Relaxed structures from a DFT study of a neutral Zn atom on In's site in clean InAs(001)-β2(2×4)

They can include metastable forms and reference structures, such as a clean host or a free molecule. Learned potentials proposed many of the starting structures, and made any amorphous part.

A slab (As88H24In75Zn, net moment 1 μB), relaxed in r2SCAN+rVV10 with the first 56 atoms held:
188
Lattice="17.2042 0 0 0 17.2042 0 0 0 27.5" pbc="T T F"
H 0.987 0 6
H 3.314 0 6
H 7.615 0 6
H 9.589 0 6
H 11.916 0 6
H 16.217 0 6
H 3.314 4.301 6
H 5.288 4.301 6
H 7.615 4.301 6
H 11.916 4.301 6
H 13.89 4.301 6
H 16.217 4.301 6
H 0.987 8.602 6
H 3.314 8.602 6
H 7.615 8.602 6
H 9.589 8.602 6
H 11.916 8.602 6
H 16.217 8.602 6
H 3.314 12.903 6
H 5.288 12.903 6
H 7.615 12.903 6
H 11.916 12.903 6
H 13.89 12.903 6
H 16.217 12.903 6
As 2.15 0 6.994
As 6.452 0 6.994
As 10.753 0 6.994
As 15.054 0 6.994
As 2.15 4.301 6.994
As 6.452 4.301 6.994
As 10.753 4.301 6.994
As 15.054 4.301 6.994
As 2.15 8.602 6.994
As 6.452 8.602 6.994
As 10.753 8.602 6.994
As 15.054 8.602 6.994
As 2.15 12.903 6.994
As 6.452 12.903 6.994
As 10.753 12.903 6.994
As 15.054 12.903 6.994
In 2.15 2.15 8.514
In 6.452 2.15 8.514
In 10.753 2.15 8.514
In 15.054 2.15 8.514
In 2.15 6.452 8.514
In 6.452 6.452 8.514
In 10.753 6.452 8.514
In 15.054 6.452 8.514
In 2.15 10.753 8.514
In 6.452 10.753 8.514
In 10.753 10.753 8.514
In 15.054 10.753 8.514
In 2.15 15.054 8.514
In 6.452 15.054 8.514
In 10.753 15.054 8.514
In 15.054 15.054 8.514
As 4.317 2.102 10.046
As 12.927 2.096 10.042
As 0.021 2.171 10.042
As 8.63 2.177 10.045
As 0.022 6.429 10.028
As 8.623 6.436 10.026
As 4.324 6.502 10.021
As 12.923 6.52 10.031
As 4.316 10.705 10.045
As 12.928 10.701 10.041
As 0.022 10.773 10.04
As 8.629 10.78 10.047
As 0.022 15.029 10.028
As 8.624 15.007 10.027
As 4.324 15.104 10.02
As 12.924 15.096 10.031
In 4.355 4.318 11.49
In 12.961 4.316 11.472
In 4.368 12.919 11.49
In 12.915 12.902 11.507
In 0.052 17.194 11.55
In 8.679 17.179 11.524
In 0.113 4.308 11.567
In 8.741 4.323 11.568
In 0.05 8.596 11.55
In 4.431 8.588 11.617
In 8.724 8.596 11.561
In 0.111 12.906 11.568
In 8.783 12.906 11.603
In 4.421 17.188 11.617
In 13.026 17.189 11.624
In 12.976 8.608 11.653
As 6.525 4.301 12.993
As 15.116 4.332 13.003
As 6.535 12.889 12.99
As 15.11 12.923 12.995
As 2.247 4.345 13.069
As 10.882 4.353 13.071
As 2.224 8.551 13.078
As 6.578 8.606 13.113
As 15.152 8.582 13.142
As 10.882 12.813 13.146
As 2.253 12.959 13.059
As 10.823 17.145 13.085
As 2.221 17.161 13.085
As 6.57 17.197 13.116
As 10.821 8.683 13.164
As 15.162 17.171 13.154
In 2.28 2.167 14.512
In 10.792 2.162 14.499
In 15.132 2.211 14.545
In 2.299 10.772 14.486
Zn 10.783 10.764 14.481
In 6.539 2.193 14.562
In 6.547 6.41 14.558
In 15.126 6.399 14.639
In 10.906 6.484 14.636
In 6.598 10.795 14.589
In 15.076 10.813 14.56
In 6.548 14.991 14.556
In 10.909 14.976 14.637
In 15.127 14.97 14.644
In 2.162 6.43 14.684
In 2.161 15.037 14.684
As 0.136 10.827 15.938
As 12.794 10.801 15.863
As 0.135 2.221 15.984
As 12.931 2.199 15.984
As 8.816 10.839 15.972
As 4.393 2.22 16.075
As 8.685 2.231 16.071
As 4.391 6.374 16.088
As 8.698 6.374 16.084
As 4.409 10.821 16.061
As 4.392 14.974 16.086
As 8.697 14.957 16.083
As 0.009 6.391 16.274
As 13.043 6.4 16.267
As 0.011 15.029 16.278
As 13.044 15.024 16.27
In 4.377 8.606 17.447
In 8.714 8.651 17.384
In 8.723 17.197 17.425
In 17.122 8.742 17.504
In 13.127 8.769 17.462
In 4.362 17.202 17.452
In 13.281 0.144 17.566
In 16.997 0.161 17.563
In 13.019 12.724 17.644
In 13.165 4.15 17.74
In 4.458 4.294 17.724
In 8.63 4.301 17.722
In 0.033 12.771 17.712
In 8.618 12.84 17.677
In 4.474 12.887 17.716
In 17.107 4.15 17.762
As 2.116 0.016 18.895
As 6.548 0.003 18.865
As 10.956 0.011 18.888
As 2.149 8.608 18.921
As 6.56 8.607 18.861
As 10.916 8.605 18.907
As 15.119 9.545 19.066
As 15.121 11.935 19.133
As 15.139 0.882 19.308
As 2.244 4.278 19.258
As 10.838 4.279 19.259
As 2.275 12.889 19.277
As 10.806 12.881 19.26
As 15.13 3.373 19.369
As 6.544 4.286 19.409
As 6.554 12.882 19.401
In 2.906 1.986 20.406
In 10.179 1.983 20.401
In 2.902 6.58 20.381
In 10.171 6.585 20.371
In 2.919 10.592 20.421
In 10.158 10.59 20.406
In 2.895 15.224 20.374
In 10.184 15.21 20.359
In 6.547 1.879 20.705
In 6.549 6.704 20.675
In 6.543 10.48 20.702
In 6.547 15.3 20.676
As 4.468 1.222 22.315
As 8.624 1.217 22.316
As 4.466 7.338 22.292
As 8.623 7.34 22.299
As 4.472 9.82 22.327
As 8.614 9.823 22.327
As 4.465 15.945 22.294
As 8.629 15.94 22.292

A slab (As88H24In75Zn, net moment 1 μB), relaxed in r2SCAN+rVV10 with the first 56 atoms held:
188
Lattice="17.2042 0 0 0 17.2042 0 0 0 27.5" pbc="T T F"
H 0.987 0 6
H 3.314 0 6
H 7.615 0 6
H 9.589 0 6
H 11.916 0 6
H 16.217 0 6
H 3.314 4.301 6
H 5.288 4.301 6
H 7.615 4.301 6
H 11.916 4.301 6
H 13.89 4.301 6
H 16.217 4.301 6
H 0.987 8.602 6
H 3.314 8.602 6
H 7.615 8.602 6
H 9.589 8.602 6
H 11.916 8.602 6
H 16.217 8.602 6
H 3.314 12.903 6
H 5.288 12.903 6
H 7.615 12.903 6
H 11.916 12.903 6
H 13.89 12.903 6
H 16.217 12.903 6
As 2.15 0 6.994
As 6.452 0 6.994
As 10.753 0 6.994
As 15.054 0 6.994
As 2.15 4.301 6.994
As 6.452 4.301 6.994
As 10.753 4.301 6.994
As 15.054 4.301 6.994
As 2.15 8.602 6.994
As 6.452 8.602 6.994
As 10.753 8.602 6.994
As 15.054 8.602 6.994
As 2.15 12.903 6.994
As 6.452 12.903 6.994
As 10.753 12.903 6.994
As 15.054 12.903 6.994
In 2.15 2.15 8.514
In 6.452 2.15 8.514
In 10.753 2.15 8.514
In 15.054 2.15 8.514
In 2.15 6.452 8.514
In 6.452 6.452 8.514
In 10.753 6.452 8.514
In 15.054 6.452 8.514
In 2.15 10.753 8.514
In 6.452 10.753 8.514
In 10.753 10.753 8.514
In 15.054 10.753 8.514
In 2.15 15.054 8.514
In 6.452 15.054 8.514
In 10.753 15.054 8.514
In 15.054 15.054 8.514
As 4.316 2.107 10.041
As 12.927 2.117 10.04
As 0.018 2.182 10.039
As 8.63 2.177 10.042
As 0.021 6.44 10.021
As 8.62 6.426 10.016
As 4.325 6.499 10.016
As 12.924 6.504 10.023
As 4.316 10.705 10.042
As 12.927 10.686 10.04
As 0.018 10.752 10.038
As 8.63 10.774 10.043
As 0.02 15.039 10.021
As 8.62 15.026 10.018
As 4.324 15.103 10.017
As 12.924 15.108 10.022
In 0.039 0.002 11.549
In 4.33 4.319 11.497
In 13.014 4.319 11.515
In 8.679 8.583 11.543
In 4.338 12.919 11.492
In 12.965 12.903 11.474
In 8.671 17.188 11.537
In 13.025 0.002 11.62
In 0.042 4.32 11.588
In 8.733 4.318 11.579
In 4.392 8.584 11.619
In 17.2 8.585 11.589
In 0.091 12.903 11.552
In 8.727 12.916 11.576
In 4.4 17.191 11.616
In 13.066 8.583 11.654
As 6.51 4.299 12.985
As 2.214 4.364 13.049
As 6.51 12.898 12.989
As 15.11 12.92 13.001
As 6.554 -0.001 13.108
As 10.883 4.36 13.055
As 15.111 4.469 13.084
As 2.2 8.547 13.079
As 10.831 8.544 13.079
As 6.554 8.598 13.105
As 2.225 12.95 13.055
As 10.876 12.946 13.061
As 2.206 17.163 13.08
As 10.821 17.16 13.081
As 15.152 17.197 13.149
As 15.152 8.453 13.224
In 2.251 2.184 14.496
In 10.791 2.179 14.498
In 15.122 2.275 14.508
In 2.252 10.762 14.499
In 10.792 10.757 14.501
In 15.122 10.755 14.504
In 6.522 2.198 14.568
In 6.524 6.401 14.563
Zn 15.124 6.393 14.638
In 6.522 10.791 14.569
In 6.524 15.004 14.559
In 15.125 14.991 14.637
In 2.075 6.431 14.708
In 10.971 6.429 14.71
In 2.126 15.035 14.682
In 10.922 15.033 14.684
As 0.113 2.232 15.965
As 12.93 2.214 15.968
As 0.113 10.813 15.965
As 12.932 10.794 15.97
As 4.367 2.227 16.059
As 8.677 2.236 16.061
As 4.352 6.373 16.06
As 8.695 6.364 16.061
As 4.368 10.821 16.061
As 8.677 10.83 16.062
As 4.367 14.977 16.072
As 8.681 14.966 16.073
As 13.181 6.412 16.173
As 17.071 6.409 16.172
As 13.057 15.021 16.281
As 17.196 15.017 16.279
In 4.336 0.004 17.44
In 8.71 0.003 17.429
In 4.333 8.594 17.441
In 8.713 8.594 17.43
In 16.982 0.168 17.539
In 13.277 8.7 17.515
In 16.974 8.709 17.501
In 13.272 0.162 17.552
In 13.172 4.207 17.687
In 17.081 4.213 17.696
In 4.43 4.305 17.713
In 8.619 4.305 17.724
In 13.162 12.745 17.726
In 17.092 12.75 17.733
In 4.434 12.896 17.714
In 8.617 12.895 17.725
As 6.526 0.006 18.848
As 6.525 8.604 18.846
As 2.094 0.013 18.879
As 10.948 0.014 18.876
As 2.082 8.605 18.868
As 10.958 8.607 18.867
As 2.211 4.294 19.229
As 10.842 4.295 19.233
As 2.221 12.887 19.24
As 10.832 12.888 19.246
As 15.131 0.91 19.281
As 15.124 3.4 19.319
As 15.13 9.469 19.252
As 15.125 11.954 19.344
As 6.522 4.294 19.388
As 6.522 12.893 19.393
In 2.868 6.604 20.345
In 10.178 6.605 20.346
In 2.878 2.001 20.372
In 10.168 2.002 20.372
In 2.875 10.582 20.37
In 10.169 10.583 20.372
In 2.868 15.207 20.35
In 10.18 15.208 20.351
In 6.523 1.89 20.685
In 6.523 6.706 20.67
In 6.523 10.484 20.687
In 6.524 15.309 20.669
As 4.438 1.232 22.285
As 8.608 1.231 22.286
As 4.431 7.346 22.268
As 8.614 7.347 22.27
As 4.436 9.827 22.287
As 8.608 9.828 22.288
As 4.434 15.955 22.269
As 8.613 15.954 22.27

A slab (As88H24In75Zn, net moment 1 μB), relaxed in r2SCAN+rVV10 with the first 56 atoms held:
188
Lattice="17.2042 0 0 0 17.2042 0 0 0 27.5" pbc="T T F"
H 0.987 0 6
H 3.314 0 6
H 7.615 0 6
H 9.589 0 6
H 11.916 0 6
H 16.217 0 6
H 3.314 4.301 6
H 5.288 4.301 6
H 7.615 4.301 6
H 11.916 4.301 6
H 13.89 4.301 6
H 16.217 4.301 6
H 0.987 8.602 6
H 3.314 8.602 6
H 7.615 8.602 6
H 9.589 8.602 6
H 11.916 8.602 6
H 16.217 8.602 6
H 3.314 12.903 6
H 5.288 12.903 6
H 7.615 12.903 6
H 11.916 12.903 6
H 13.89 12.903 6
H 16.217 12.903 6
As 2.15 0 6.994
As 6.452 0 6.994
As 10.753 0 6.994
As 15.054 0 6.994
As 2.15 4.301 6.994
As 6.452 4.301 6.994
As 10.753 4.301 6.994
As 15.054 4.301 6.994
As 2.15 8.602 6.994
As 6.452 8.602 6.994
As 10.753 8.602 6.994
As 15.054 8.602 6.994
As 2.15 12.903 6.994
As 6.452 12.903 6.994
As 10.753 12.903 6.994
As 15.054 12.903 6.994
In 2.15 2.15 8.514
In 6.452 2.15 8.514
In 10.753 2.15 8.514
In 15.054 2.15 8.514
In 2.15 6.452 8.514
In 6.452 6.452 8.514
In 10.753 6.452 8.514
In 15.054 6.452 8.514
In 2.15 10.753 8.514
In 6.452 10.753 8.514
In 10.753 10.753 8.514
In 15.054 10.753 8.514
In 2.15 15.054 8.514
In 6.452 15.054 8.514
In 10.753 15.054 8.514
In 15.054 15.054 8.514
As 4.318 2.104 10.047
As 12.927 2.096 10.043
As 0.022 2.171 10.044
As 8.631 2.179 10.048
As 0.021 6.441 10.034
As 8.622 6.42 10.023
As 4.325 6.504 10.022
As 12.927 6.524 10.034
As 4.318 10.705 10.046
As 12.926 10.698 10.043
As 0.023 10.772 10.043
As 8.63 10.779 10.047
As 0.021 15.014 10.033
As 8.621 15.02 10.022
As 4.325 15.104 10.022
As 12.926 15.095 10.032
In 4.349 4.32 11.49
In 12.977 4.317 11.469
In 8.684 8.585 11.534
In 4.344 12.919 11.491
In 13.018 12.901 11.504
In 0.047 17.186 11.54
In 8.677 17.185 11.528
In 0.115 4.313 11.56
In 8.744 4.317 11.58
In 0.011 8.604 11.576
In 4.411 8.589 11.619
In 0.074 12.897 11.592
In 8.747 12.916 11.58
In 4.419 17.189 11.614
In 13.045 17.188 11.623
In 13.081 8.608 11.654
As 6.523 4.298 12.994
As 15.123 4.341 13.006
As 6.522 12.898 12.991
As 2.245 4.349 13.071
As 10.893 4.346 13.071
As 2.213 8.557 13.081
As 6.568 8.598 13.115
As 10.838 8.556 13.079
As 15.122 12.792 13.077
As 2.239 12.945 13.064
As 10.895 12.943 13.064
As 2.219 17.161 13.079
As 6.568 17.2 13.118
As 10.83 17.159 13.078
As 15.169 8.697 13.231
As 15.17 17.154 13.164
In 2.279 2.166 14.504
In 10.798 2.164 14.504
In 15.139 2.209 14.537
In 2.24 10.767 14.516
In 10.835 10.764 14.515
Zn 15.136 10.812 14.516
In 6.537 2.194 14.567
In 6.538 6.402 14.563
In 15.141 6.443 14.604
In 6.536 10.795 14.567
In 15.139 14.911 14.606
In 6.538 14.999 14.561
In 2.147 6.437 14.684
In 10.933 6.436 14.682
In 2.155 15.034 14.669
In 10.923 15.033 14.669
As 0.016 10.812 15.857
As 13.057 10.791 15.86
As 0.138 2.221 15.982
As 12.939 2.2 15.984
As 4.389 2.219 16.076
As 8.688 2.231 16.074
As 4.384 6.372 16.087
As 8.696 6.361 16.084
As 4.377 10.82 16.067
As 8.698 10.832 16.064
As 4.384 14.974 16.087
As 8.694 14.963 16.085
As 0.001 6.404 16.275
As 13.078 6.408 16.275
As 0.008 15.029 16.266
As 13.069 15.033 16.268
In 4.366 8.602 17.448
In 8.714 8.602 17.432
In 8.718 17.202 17.435
In 13.217 8.769 17.498
In 17.071 8.776 17.482
In 4.363 17.202 17.452
In 13.293 0.151 17.57
In 16.995 0.158 17.554
In 0.134 12.741 17.633
In 12.95 12.734 17.621
In 13.183 4.154 17.735
In 17.104 4.16 17.747
In 4.453 4.294 17.724
In 8.631 4.294 17.734
In 4.477 12.889 17.716
In 8.608 12.889 17.726
As 2.114 0.019 18.891
As 6.545 0.002 18.874
As 10.96 0.019 18.885
As 2.123 8.603 18.9
As 6.544 8.6 18.875
As 10.95 8.602 18.894
As 15.143 11.869 18.958
As 15.149 9.477 19.196
As 15.149 0.881 19.311
As 2.24 4.28 19.256
As 10.849 4.28 19.259
As 2.288 12.88 19.288
As 10.802 12.879 19.289
As 15.14 3.374 19.369
As 6.54 4.284 19.41
As 6.54 12.887 19.422
In 2.904 1.99 20.403
In 10.18 1.989 20.402
In 2.89 6.588 20.371
In 10.193 6.588 20.371
In 2.918 10.564 20.407
In 10.165 10.564 20.406
In 2.892 15.231 20.368
In 10.192 15.23 20.368
In 6.543 1.883 20.711
In 6.543 6.692 20.687
In 6.543 10.477 20.714
In 6.543 15.305 20.691
As 4.461 1.223 22.318
As 8.626 1.222 22.319
As 4.454 7.333 22.293
As 8.63 7.333 22.295
As 4.466 9.813 22.328
As 8.619 9.813 22.33
As 4.456 15.946 22.298
As 8.63 15.946 22.3

A slab (As88H24In75Zn, net moment 1 μB), relaxed in r2SCAN+rVV10 with the first 56 atoms held:
188
Lattice="17.2042 0 0 0 17.2042 0 0 0 30" pbc="T T F"
H 0.987 0 6
H 3.314 0 6
H 7.615 0 6
H 9.589 0 6
H 11.916 0 6
H 16.217 0 6
H 3.314 4.301 6
H 5.288 4.301 6
H 7.615 4.301 6
H 11.916 4.301 6
H 13.89 4.301 6
H 16.217 4.301 6
H 0.987 8.602 6
H 3.314 8.602 6
H 7.615 8.602 6
H 9.589 8.602 6
H 11.916 8.602 6
H 16.217 8.602 6
H 3.314 12.903 6
H 5.288 12.903 6
H 7.615 12.903 6
H 11.916 12.903 6
H 13.89 12.903 6
H 16.217 12.903 6
As 2.15 0 6.994
As 6.452 0 6.994
As 10.753 0 6.994
As 15.054 0 6.994
As 2.15 4.301 6.994
As 6.452 4.301 6.994
As 10.753 4.301 6.994
As 15.054 4.301 6.994
As 2.15 8.602 6.994
As 6.452 8.602 6.994
As 10.753 8.602 6.994
As 15.054 8.602 6.994
As 2.15 12.903 6.994
As 6.452 12.903 6.994
As 10.753 12.903 6.994
As 15.054 12.903 6.994
In 2.15 2.15 8.514
In 6.452 2.15 8.514
In 10.753 2.15 8.514
In 15.054 2.15 8.514
In 2.15 6.452 8.514
In 6.452 6.452 8.514
In 10.753 6.452 8.514
In 15.054 6.452 8.514
In 2.15 10.753 8.514
In 6.452 10.753 8.514
In 10.753 10.753 8.514
In 15.054 10.753 8.514
In 2.15 15.054 8.514
In 6.452 15.054 8.514
In 10.753 15.054 8.514
In 15.054 15.054 8.514
As 4.317 2.102 10.049
As 12.926 2.097 10.043
As 0.022 2.171 10.043
As 0.023 6.426 10.029
As 8.622 6.419 10.025
As 4.325 6.502 10.024
As 12.924 6.51 10.028
As 4.317 10.705 10.048
As 12.926 10.7 10.043
As 0.023 10.774 10.043
As 0.025 15.025 10.03
As 8.622 15.021 10.026
As 4.324 15.105 10.025
As 12.923 15.113 10.029
As 8.632 2.177 10.05
As 8.632 10.78 10.05
In 4.351 4.317 11.496
In 12.968 4.31 11.48
In 8.676 8.584 11.538
In 4.351 12.92 11.496
In 12.969 12.913 11.482
In 0.06 17.193 11.549
In 8.675 17.186 11.539
In 0.123 4.305 11.57
In 8.739 4.315 11.584
In 0.061 8.593 11.55
In 4.419 8.587 11.622
In 13.035 8.597 11.634
In 0.131 12.905 11.574
In 8.743 12.917 11.585
In 4.417 17.189 11.623
In 13.029 17.199 11.636
As 6.522 4.294 13
As 15.123 4.329 13.001
As 6.523 12.901 13.001
As 15.127 12.939 13
As 2.249 4.349 13.081
As 10.886 4.349 13.08
As 2.224 8.552 13.095
As 6.568 8.599 13.125
As 10.827 8.554 13.095
As 2.257 12.94 13.091
As 10.887 12.949 13.085
As 2.22 17.156 13.095
As 6.566 17.201 13.126
As 10.823 17.162 13.1
As 15.171 8.575 13.154
As 15.168 17.175 13.152
In 2.279 2.166 14.521
In 10.785 2.173 14.527
In 15.137 2.211 14.549
In 2.298 10.754 14.536
In 10.797 10.764 14.524
In 15.148 10.821 14.544
In 6.532 2.193 14.583
In 6.534 6.398 14.572
In 15.143 6.383 14.649
In 6.537 10.799 14.578
In 6.535 15.002 14.575
In 2.151 6.432 14.705
In 10.927 6.433 14.702
In 2.148 15.033 14.701
In 10.926 15.037 14.703
In 15.14 14.988 14.654
As 0.133 2.218 15.989
As 12.936 2.198 15.99
As 0.143 10.828 15.989
As 12.949 10.813 15.987
As 4.386 2.219 16.092
As 8.675 2.25 16.098
As 4.388 6.359 16.099
As 8.689 6.364 16.096
As 4.411 10.8 16.114
As 8.683 10.837 16.092
As 4.383 14.971 16.101
As 8.689 14.972 16.1
As 0.007 6.411 16.293
As 13.072 6.419 16.292
As 0.008 15.016 16.296
As 13.069 15.025 16.298
In 8.709 0.009 17.454
In 4.422 8.567 17.497
In 8.698 8.602 17.452
In 4.353 17.2 17.468
In 13.287 0.152 17.585
In 16.995 0.155 17.568
In 13.324 8.757 17.56
In 17.015 8.759 17.56
In 13.184 4.152 17.74
In 13.189 12.762 17.748
In 4.45 12.895 17.745
In 17.107 4.156 17.758
In 4.471 4.288 17.757
In 8.566 4.314 17.774
In 17.116 12.763 17.763
In 8.627 12.905 17.753
As 2.107 0 18.906
As 6.535 0.028 18.886
As 10.954 0.021 18.9
As 2.13 8.596 18.878
As 10.984 8.637 18.854
As 6.585 8.505 18.976
As 2.23 4.271 19.248
As 10.838 4.27 19.241
As 15.146 0.885 19.32
As 15.164 9.486 19.314
As 2.24 12.88 19.276
As 10.853 12.912 19.269
As 15.136 3.379 19.375
As 15.147 11.979 19.378
As 6.537 12.9 19.43
As 6.512 4.393 19.485
In 10.216 6.606 20.28
In 2.88 1.986 20.406
In 10.165 1.992 20.411
In 2.851 6.584 20.376
In 2.885 10.567 20.397
In 10.211 10.603 20.372
In 2.88 15.202 20.386
In 10.185 15.226 20.386
Zn 6.228 6.663 20.582
In 6.515 1.944 20.697
In 6.462 10.485 20.713
In 6.529 15.327 20.699
As 8.343 7.449 21.9
As 4.479 7.299 22.226
As 4.448 1.237 22.315
As 8.594 1.247 22.315
As 4.421 9.775 22.323
As 8.606 9.827 22.258
As 4.444 15.961 22.303
As 8.615 15.971 22.304

A slab (As88H24In75Zn, net moment 1 μB), relaxed in r2SCAN+rVV10 with the first 56 atoms held:
188
Lattice="17.2042 0 0 0 17.2042 0 0 0 30" pbc="T T F"
H 0.987 0 6
H 3.314 0 6
H 7.615 0 6
H 9.589 0 6
H 11.916 0 6
H 16.217 0 6
H 3.314 4.301 6
H 5.288 4.301 6
H 7.615 4.301 6
H 11.916 4.301 6
H 13.89 4.301 6
H 16.217 4.301 6
H 0.987 8.602 6
H 3.314 8.602 6
H 7.615 8.602 6
H 9.589 8.602 6
H 11.916 8.602 6
H 16.217 8.602 6
H 3.314 12.903 6
H 5.288 12.903 6
H 7.615 12.903 6
H 11.916 12.903 6
H 13.89 12.903 6
H 16.217 12.903 6
As 2.15 0 6.994
As 6.452 0 6.994
As 10.753 0 6.994
As 15.054 0 6.994
As 2.15 4.301 6.994
As 6.452 4.301 6.994
As 10.753 4.301 6.994
As 15.054 4.301 6.994
As 2.15 8.602 6.994
As 6.452 8.602 6.994
As 10.753 8.602 6.994
As 15.054 8.602 6.994
As 2.15 12.903 6.994
As 6.452 12.903 6.994
As 10.753 12.903 6.994
As 15.054 12.903 6.994
In 2.15 2.15 8.514
In 6.452 2.15 8.514
In 10.753 2.15 8.514
In 15.054 2.15 8.514
In 2.15 6.452 8.514
In 6.452 6.452 8.514
In 10.753 6.452 8.514
In 15.054 6.452 8.514
In 2.15 10.753 8.514
In 6.452 10.753 8.514
In 10.753 10.753 8.514
In 15.054 10.753 8.514
In 2.15 15.054 8.514
In 6.452 15.054 8.514
In 10.753 15.054 8.514
In 15.054 15.054 8.514
As 4.318 2.102 10.05
As 12.926 2.097 10.043
As 0.022 2.17 10.042
As 0.023 6.425 10.028
As 8.622 6.418 10.025
As 4.325 6.502 10.025
As 12.924 6.509 10.028
As 4.318 10.705 10.05
As 12.926 10.7 10.043
As 0.022 10.774 10.043
As 0.023 15.029 10.028
As 8.621 15.022 10.025
As 4.326 15.105 10.026
As 12.924 15.112 10.028
As 8.631 2.178 10.051
As 8.631 10.779 10.051
In 4.354 4.317 11.497
In 12.968 4.309 11.482
In 0.056 8.592 11.549
In 8.68 8.583 11.539
In 4.356 12.92 11.499
In 12.969 12.913 11.481
In 8.677 17.186 11.539
In 0.119 4.305 11.568
In 8.743 4.315 11.586
In 4.419 8.587 11.622
In 13.033 8.596 11.633
In 0.12 12.909 11.568
In 8.74 12.917 11.584
In 0.057 17.194 11.55
In 4.422 17.189 11.626
In 13.033 17.198 11.634
As 6.525 4.296 13.005
As 15.124 4.329 13.004
As 6.526 12.898 13.009
As 15.124 12.935 13.004
As 6.571 -0.002 13.132
As 2.248 4.347 13.077
As 10.888 4.345 13.083
As 2.22 8.554 13.091
As 6.57 8.598 13.126
As 10.828 8.553 13.096
As 10.885 12.95 13.08
As 2.249 12.952 13.078
As 2.221 17.155 13.092
As 10.826 17.157 13.096
As 15.169 8.571 13.155
As 15.168 17.18 13.156
In 2.275 2.163 14.516
In 10.797 2.163 14.527
In 2.277 10.768 14.513
In 10.796 10.768 14.52
In 15.136 10.814 14.548
In 6.548 2.197 14.59
In 15.132 2.215 14.558
In 6.542 6.4 14.576
In 6.545 10.792 14.586
In 6.545 15.003 14.58
In 2.143 6.431 14.695
In 10.94 6.431 14.705
In 15.133 6.38 14.656
In 2.15 15.034 14.701
In 10.927 15.034 14.701
In 15.139 14.99 14.653
As 0.136 2.22 15.992
As 12.937 2.207 16.002
As 0.135 10.824 15.988
As 12.939 10.806 15.991
As 4.387 2.212 16.082
As 8.692 2.247 16.104
As 4.381 6.367 16.091
As 8.697 6.362 16.096
As 4.388 10.825 16.083
As 8.691 10.82 16.101
As 4.388 14.975 16.1
As 8.697 14.967 16.11
As 0.006 6.411 16.293
As 13.074 6.41 16.303
As 0.009 15.019 16.295
As 13.068 15.024 16.296
In 8.732 0.008 17.461
In 4.354 8.597 17.451
In 8.772 8.584 17.474
In 4.357 17.201 17.472
In 13.287 0.151 17.583
In 16.994 0.157 17.57
In 13.26 8.753 17.583
In 16.979 8.756 17.555
In 4.443 4.286 17.73
In 13.187 12.761 17.743
In 4.452 12.897 17.741
In 13.129 4.149 17.782
In 17.086 4.158 17.759
In 8.679 4.318 17.776
In 17.1 12.765 17.754
In 8.643 12.89 17.755
As 2.111 0.011 18.91
As 6.545 0.001 18.882
As 10.967 0.029 18.915
As 10.985 8.524 18.939
As 2.103 8.615 18.889
As 6.548 8.605 18.86
As 15.146 0.881 19.321
As 2.229 4.276 19.261
As 10.857 4.351 19.326
As 15.139 9.484 19.309
As 2.235 12.896 19.264
As 10.862 12.893 19.279
As 15.128 3.376 19.38
As 6.536 4.269 19.402
As 15.14 11.978 19.376
As 6.544 12.893 19.427
Zn 10.4 6.562 20.203
In 2.897 1.986 20.415
In 10.204 2.03 20.41
In 2.84 6.601 20.365
In 2.876 10.594 20.393
In 10.266 10.563 20.383
In 2.886 15.209 20.383
In 10.204 15.219 20.383
In 6.414 6.665 20.648
In 6.541 1.877 20.725
In 6.501 10.481 20.702
In 6.544 15.31 20.707
As 8.729 7.391 21.782
As 8.633 9.771 22.237
As 4.457 1.224 22.33
As 8.635 1.238 22.317
As 4.404 7.347 22.296
As 4.432 9.828 22.312
As 4.451 15.946 22.307
As 8.636 15.96 22.304
